DFT results

## Hf₂TiSiO₈ (P2/m, monoclinic), at a pressure of 3 GPa
DFT-r2SCAN results
hole effective mass mh* harmonically averaged over directions: 1.837 m0

## Mn6C (P-31m)
DFT-r2SCAN results
formation energy: 0.4 eV atom⁻¹

## GePb8C (R3m)
WC results
remark: doubtful: it includes the strain energy of another functional's geometry
formation energy: 0.7 eV atom⁻¹

## Zr3Pt2NiSi3 (Imm2)
SCAN results
hole effective mass mh* harmonically averaged over directions: 1.230 m0

## MnGaAl₃ (Imma, orthorhombic), (001)-plane biaxial strain: -0.75%
DFT-PBEsol results
longest Al–neighbour distance in the first coordination sphere: 3.090 Å
out-of-plane strain ε⊥ for the (001) orientation: 0.305 %

## In₃Al₂PSb₄ (C2, monoclinic), (001)-plane biaxial strain: -1.5%
r2SCAN50 results
calculated minimum vertical band gap: 3.259 eV

## Hf2OsIn (P4/mmm)
DFT-HSE06 results
compression modulus: 130 GPa

## CH₃I (P2₁/c, monoclinic)
HSE06+D3(BJ) results
remark: doubtful: it includes the strain energy of another functional's geometry
formation energy: -0.2 eV atom⁻¹

## MgSnBi₂ (I4̄2d, tetragonal)
PET-OMAD-S (machine-learned potential) results
remark: without LO-TO splitting
maximum zone-center phonon frequency (no LO-TO splitting): 232 cm⁻¹

## MoO₃-II (P2₁/m, monoclinic), (001) in-plane biaxial strain of -1.5%, no out-of-plane cell relaxation
MS-B86bl results
photon energy at which the absorption coefficient reaches 10 μm⁻¹: 3.202 eV
reflectance (589 nm): 22.03 %
RI at 589 nm: 2.769
589 nm extinction coefficient: 0.000
RI at 193 nm: 1.554
193 nm extinction coefficient: 1.255
expt.: unstrained MoO3 (Pnma): refractive index 2.3

## HfPtS₂Se₂ (Cm, monoclinic), at the lattice parameters of HfSnS₂Se₂
DFT-HSE06 results
calculated minimum vertical band gap: 1.451 eV

## AuAg (I4₁/amd, tetragonal), relaxed from the Fddd structure
EAM (force field) results
compression modulus: 139 GPa